Simulation summary

Neutral antisite Mg on the Pb sublattice in PbMg4P2As2 [P4/mmm, tetragonal] (cell size N_atoms = 36) was studied in r²SCAN, where its average displacement of first-nearest-neighbor atoms away from the defect site equals -0.038 angstrom and its max. displacement of host atoms equals 0.179 angstrom.
A neutral vacant P site (next to 6 Ag and 3 Ca) in Ag3Ca3P2As [P3, trigonal] (cell size N_atoms = 27) was studied in PBEsol, where its average displacement of first-nearest-neighbor atoms away from the defect site equals -0.054 angstrom and its max. displacement of host atoms equals 0.111 angstrom.
Within LDA, a neutral vacant Cu site in CuBe3 [C2/m, monoclinic] (cell size N_atoms = 24) is found to have an average displacement of first-nearest-neighbor atoms away from the defect site of -0.049 angstrom and a max. displacement of host atoms of 0.183 angstrom.
A neutral vacant Zr site in ZrHfN [Pmn21, orthorhombic] (cell size N_atoms = 24) was studied in r²SCAN, where its average displacement of first-nearest-neighbor atoms away from the defect site equals 0.055 angstrom and its max. displacement of host atoms equals 0.129 angstrom.
Within PBE+D3(BJ), a neutral vacant Mo site (site 2 of 2) in Mo3WS6Se2 [P-6m2, hexagonal] (cell size N_atoms = 36) is found to have an average displacement of first-nearest-neighbor atoms away from the defect site of 0.051 angstrom and a max. displacement of host atoms of 0.076 angstrom.
A neutral In vacancy (site 2 of 3) in InGaN2 [P3m1] (36-atom cell) was studied in PBE, where its average displacement of first-nearest-neighbor atoms away from the defect site equals 0.122 angstrom and its max. displacement of host atoms equals 0.245 angstrom.
Within r²SCAN, a neutral Al vacancy in ScAlN2 [Pna21] (32-atom cell) is found to have an average displacement of first-nearest-neighbor atoms away from the defect site of 0.172 angstrom and a max. displacement of host atoms of 0.298 angstrom.
Within PBEsol, a neutral Si vacancy (site 3 of 4) in Si7C [P-4m2] (32-atom cell) is found to have an average displacement of first-nearest-neighbor atoms away from the defect site of -0.384 angstrom and a max. displacement of host atoms of 0.400 angstrom.